First-principles data

Ba-Sr-Ca compound BaSr4Ca8 [C2/m, monoclinic], (100) face, 12.6 Å film by PBEsol => density of states within about 0.2 eV of the Fermi level 1.367 states/eV per atom
La-Y-Ga compound LaY3Ga4 [P4/mmm, tetragonal], Al substituting for Ga, 1 in 16 by PBEsol => density of states within about 0.4 eV of the Fermi level 0.512 states/eV per atom
In3ZnAsSe4 [P1, triclinic], neutral Se vacancy (site 4 of 4), 36-atom cell by RS-DDH+SOC => calculated widest gap near the Fermi level 1.897 eV, calculated gap between filled and empty levels 1.897 eV
Ca2Pd4Ge3Si [P-4m2], neutral Ge-on-Ca antisite, 30-atom cell by PBEsol => density of states within about 0.4 eV of the Fermi level 0.454 states/eV per atom
Pt2HfSe3Te3 [Cm, monoclinic], 2D form, 2 layers by r2SCAN+D3(BJ) => electron affinity 4.6 eV
titanium tin oxide (TiSn3O8) [Immm, orthorhombic] by revTPSS (remark: doubtful: it includes the strain energy of another functional's geometry) => energy of mixing from SnO2 and TiO2 in the P42/mnm structure 23.07 meV/atom
Ca-Al compound CaAl4 [I4/mmm, tetragonal], (100) face, 8.6 Å film by r²SCAN => work function 3.9 eV
cesium sodium lead antimonide (Cs6Na2Pb7Sb) [P1, triclinic], close pair by rVV10 (remark: doubtful: it includes the strain energy of another functional's geometry) => interaction energy of the pair (negative for attraction) -0.037 eV